First-principles data

At the r²SCAN level, the Mössbauer hyperfine parameters of 193Ir in orthorhombic Y6Ir2Sn (Immm) shows a ⟨δ⟩ relative to Ir metal of 2.24 mm/s.

At the r²SCAN level, the Mössbauer hyperfine parameters of 193Ir in monoclinic Ca2Ir2Ga3Al (Cm) shows a ⟨δ⟩ relative to Ir metal of 0.96 mm/s.

According to r²SCAN, the Mössbauer hyperfine parameters of 193Ir in tetragonal Y2Ir4InSi3 (P-4m2) has a ⟨δ⟩ relative to Ir metal of 0.55 mm/s.

According to r²SCAN, the Mössbauer hyperfine parameters of 193Ir in tetragonal Sc4MgIr5 (P4/mmm) has a ⟨δ⟩ relative to Ir metal of 0.84 mm/s.

At the r²SCAN level, the Mössbauer hyperfine parameters of 193Ir in monoclinic V3WIr6 (P2_1/m) shows a ⟨δ⟩ relative to Ir metal of 0.95 mm/s.

At the r2SCAN+rVV10 level, the Mössbauer hyperfine parameters of 193Ir in orthorhombic TaIrSe4 (Pmn2_1) shows a ⟨δ⟩ relative to Ir metal of -0.53 mm/s.

At the r²SCAN level, the Mössbauer hyperfine parameters of 193Ir in monoclinic FeCo5Ir6 (P2/m) shows a ⟨δ⟩ relative to Ir metal of 0.55 mm/s.

At the r²SCAN level, the Mössbauer hyperfine parameters of 193Ir in monoclinic Ba6Ca2RuIr3O18 (Cm) shows a ⟨δ⟩ relative to Ir metal of 0.13 mm/s.

According to r²SCAN, the Mössbauer hyperfine parameters of 193Ir in tetragonal CaIr2GaSi (P4/nmm) has a ⟨δ⟩ relative to Ir metal of 0.71 mm/s.

At the r²SCAN level, the Mössbauer hyperfine parameters of 193Ir in tetragonal VMn2CoIr2Ga2 (P-4m2) shows a ⟨δ⟩ relative to Ir metal of 0.27 mm/s.

At the r²SCAN level, the 193Ir Mössbauer spectrum of HfIr6Al5 (Immm) shows a ⟨δ⟩ relative to Ir metal of -0.19 mm/s.

At the r²SCAN level, the Mössbauer hyperfine parameters of 193Ir in skutterudite Sn3Ir2Se3 shows a ⟨δ⟩ relative to Ir metal of -0.72 mm/s.

At the r²SCAN level, the Mössbauer hyperfine parameters of 193Ir in monoclinic LaCoIr (C2/m) shows a ⟨δ⟩ relative to Ir metal of 1.31 mm/s.

At the r²SCAN level, the Mössbauer hyperfine parameters of 193Ir in tetragonal Sr2Ir4GaSi3 (P-4m2) shows a ⟨δ⟩ relative to Ir metal of 0.64 mm/s.

According to r²SCAN, the Mössbauer hyperfine parameters of 193Ir in tetragonal Ti2MnIr2AgAl2 (P-4m2) has a ⟨δ⟩ relative to Ir metal of 1.00 mm/s.

According to r²SCAN, the 193Ir Mössbauer spectrum of Ti2CrIr2PdAl2 (P-4m2) has a ⟨δ⟩ relative to Ir metal of 0.87 mm/s.